Computed values

DFT (r2SCAN) run on cotunnite-type ZrO2 (space group Pnma) finished: net spin moment = 0.00 μB/atom
HSE06, of the electrons alone, at long wavelengths run on As4B2GeO13Si (space group P1) finished: double refraction = 0.152, refractive index = 1.552
r²SCAN+rVV10 run on calcium tin telluride Ca4SnTe5 (space group R-3m), (10-14) face finished: E_surf = 0.57 J/m2
DFT (r2SCAN) run on FLaN (space group C2/m) finished: volumetric mass density = 5.95 g/cm^3, formation energy ΔE_cp relative to the most competing phases = 130 meV/atom, cohesive energy (E_coh) = 5.82 eV/atom
DFT (r2SCAN) run on titanium nitride Ti7N8 (space group Fm-3m) finished: bulk modulus = 268 GPa
hybrid DFT (HSE06) run on Be3P4SeSn2 (space group I-4m2) finished: HSE06 conduction-band complexity factor = 2.6, smallest principal electron effective mass (HSE06) = 0.49 m₀, largest principal electron effective mass (HSE06) = 0.51 m₀, smallest HSE06-calculated vertical energy difference between the electron band and the next band near the CB edge = 0.17 eV, assured n-type complexity factor calculated with the HSE06 hybrid functional = 2.6, assured electron density-of-states effective mass (HSE06) = 0.95 m₀
DFT (r2SCAN) run on Fe3Rh2Ir3 (space group P4/mmm), (102) surface finished: E_surf = 2.54 J/m2
DFT (r2SCAN) run on magnesium aluminum boride MgAlB4 (space group P6/mmm), (0001) face finished: work function = 4.03 eV
r²SCAN+rVV10, from the Fermi surface run on SbSn3Te2 (space group P-3m1) finished: mean plasma frequency = 4.85 eV
MPB, on r²SCAN with the gap of HSE06 run on γ-bismuth triborate (space group P21/c) finished: short-wavelength limit of anomalous group-velocity dispersion in a waveguide = 626 nm
hybrid DFT (HSE06) run on Os8Al4Ge3Si6 (space group C2/c), temperature: 300 finished: HSE06 BTE lattice thermal conductivity κ_L in the best-conducting direction at 300 K = 2.52 W m⁻¹ K⁻¹, average isotopically pure lattice thermal conductivity at 300 K (BTE, HSE06) = 2.16 W m⁻¹ K⁻¹, relative contribution of four-phonon processes to the scattering of heat-carrying modes at 300 K, from the Boltzmann transport equation with HSE06 = 16.2 %, phonon mean free path at 50% cumulative lattice thermal conductivity at 300 K (BTE, HSE06) = 10.4 nm, κ_L along a at 300 K (HSE06, BTE) = 1.79 W m⁻¹ K⁻¹, lattice contribution to the thermal conductivity along b at 300 K (Boltzmann transport, HSE06 hybrid functional) = 2.52 W m⁻¹ K⁻¹
DFT-PBEsol run on O9P2Sb2Tl2 (space group P21/c) finished: net spin moment = 0.00 μB/atom
DFT (r2SCAN) run on BeMg2P6Si3 (space group I-42d) finished: elastic shear modulus = 45 GPa, Young's modulus E = 116 GPa
r²SCAN+U run on copper gold oxide CuAu2O4 (space group I41/a) finished: Debye sound velocity = 1.65 km s⁻¹, maximum speed of sound in any direction = 5.41 km s⁻¹, slowest speed of sound in any crystal direction = 1.06 km s⁻¹, characteristic acoustic impedance of the polycrystalline material = 26.1 MRayl, Cahill's glass limit of the phonon thermal conductivity at 300 K = 0.57 W m⁻¹ K⁻¹
DFT (r2SCAN) run on Ca-Cu-Ga compound CaCu2Ga8 (space group I4/mmm), (116) face finished: E_surf = 0.92 J/m2
r²SCAN+D4 run on Ag2Li4PoTe2 (space group P-3m1) finished: bulk modulus = 35 GPa
DFT (r2SCAN) run on As38B38GeSi (space group P3), (10-11) face finished: E_surf = 1.68 J/m2
DFT-PBEsol run on Y-Cu-Zn-Al compound Y2Cu3Zn8Al6 (space group R-3m), (10-11) face finished: work function = 4.13 eV
DFT (r2SCAN) run on titanium silver carbide Ti4Ag9C3 (space group P-3m1) finished: formation energy ΔE_cp relative to the most competing phases = 34 meV/atom, DOS(E_F) = 0.30 per eV per atom
DFT (r2SCAN) run on Ni4Be4P (space group R3m) finished: electrical resistivity of a square nanowire 8 nm wide at 300 K (r2SCAN) = 23.5 μΩ cm
DFT (r2SCAN) run on Ni3Ge4 (space group C2/m), (20-1) surface, no spin finished: E_surf = 1.22 J/m2
DFT (r2SCAN) run on Sc-Cu-Ga compound ScCu3Ga2 (space group P63/mmc) finished: bulk modulus = 118 GPa
HSE06 with independent particles run on silver bismuth sulfide (space group R-3m), wavelength: 248 finished: HSE06 absorption coefficient at 248 nm = 149.98 per μm, electronic contribution to the relative permittivity from HSE06 bands at the independent-particle level = 12.54
the Boltzmann equation for a metal (r²SCAN, scaled by Ziman's formula, with PBEsol's spin-orbit correction) run on Sc-Rh-Pt compound Sc4RhPt3 (space group Im-3m), spin-orbit: if heavy finished: Ziman resistivity ρ_e-ph at T = 77 K (r²SCAN plus SOC correction, if any) = 3.44 μΩ cm